{"formula": "Sr22Nb10O47", "sg": "P1", "xc": "r²SCAN", "m_h* (5° from b) [m0]": 4.1, "hole effective mass m_h* at 5° from the (100) normal [m0]": 18}
{"formula": "Rb3Na2AuSb2", "sg": "R-3m, rhombohedral", "xc": "r2SCAN+rVV10", "in-plane (ab) hole effective mass [m0]": 1.1, "effective mass of holes in the c direction [m0]": 0.55}
{"formula": "TmAgP2Se6", "sg": "P-31c", "xc": "r2SCAN+rVV10", "in-plane (ab) hole effective mass [m0]": 1.8, "effective mass of holes in the c direction [m0]": 1.5}
{"formula": "K2UCl5", "sg": "Pnma, orthorhombic", "xc": "r2SCAN+U", "hole effective mass along the b axis [m0]": 35}
{"formula": "Ca4H5Si3B5O20", "sg": "P1, triclinic", "xc": "r²SCAN", "effective mass of holes in a direction inclined at 13° to [110] [m0]": 5.4, "hole effective mass m_h* at 24° from the (100) normal [m0]": 10, "hole effective mass at 15° from the normal to the ab plane [m0]": 45}
{"formula": "BaP2", "sg": "C2/m, monoclinic", "xc": "r2SCAN+rVV10", "hole mass 14° off the c-axis [m0]": 0.19, "hole effective mass m_h* at 14° from the (100) normal [m0]": 1.5, "hole effective mass along the b axis [m0]": 2.4}
{"formula": "C7H7IO", "sg": "Pca21, orthorhombic", "xc": "r2SCAN+rVV10", "effective mass of holes in the c direction [m0]": 1.6, "hole effective mass along a [m0]": 19, "hole effective mass along the b axis [m0]": 20}
{"formula": "SbO(PO4)", "sg": "P212121", "xc": "r²SCAN", "hole effective mass along a [m0]": 2.6, "hole effective mass along the b axis [m0]": 25}
{"formula": "Dy5V2O12", "sg": "P-1, triclinic", "xc": "r2SCAN+U", "hole effective mass along a [m0]": 3.3}
{"formula": "C4H7LiO6", "sg": "P21/c, monoclinic", "xc": "r2SCAN+rVV10", "effective mass of holes in a direction inclined at 20° to [101] [m0]": 32, "hole effective mass at 22 degrees from the crystallographic a direction [m0]": 38}
{"formula": "TlMn(SeO4)2", "sg": "C2/m, monoclinic", "xc": "r²SCAN", "hole effective mass along the b axis [m0]": 3.5}
{"formula": "SrZrO3", "sg": "Cmcm, orthorhombic", "xc": "r²SCAN", "hole effective mass along the b axis [m0]": 1.8, "effective mass of holes in the c direction [m0]": 1.9, "hole effective mass along a [m0]": 15}